Calculations on tetragonal NbMoO4 (P-421m) with r2SCAN+U yield an E_form of -2.6 eV per atom.

With HSE06, we obtain for trigonal CdSnIrO6 (P312) a calculated E_gap of 1.6 eV.